| formula | case | functional | remark | result |
|---|---|---|---|---|
| amorphous SiO₂ with a free OH density of 1.4 nm⁻² | etch step (*O)3SiF + HF(g) → (*O)2SiF2 + *OH (HF breaking the Si-O back bond), attack on the 1.65 Å bond of the Si with pre-reaction bonds to F (1.58 Å) and O (1.63, 1.63, 1.65 Å), in a cell of 1.45 nm² | r2SCAN+rVV10 | one patch of a glass that a learned potential made; one site of one small amorphous model; other bonds change too; the surface is metastable, as it has a lower form | equilibrium length of the product's new Si-F bond 1.58 Å; equilibrium length of the product's new O-H bond 0.96 Å |
| (110) surface of silicon with every outermost atom terminated by a single hydrogen atom | etch step (*Si)(*SiH)2SiF + HF(g) + NH3(g) → (*Si)(*SiH)SiF2 + *SiH2 + NH3(g) (HF breaking the Si-Si chain bond, with NH3 as the proton's relay), computational cell spanning 1.25 nm² in the surface plane | r2SCAN+rVV10 | - | equilibrium length of the product's new Si-F bond 1.62 Å; equilibrium length of the product's new Si-H bond 1.50 Å |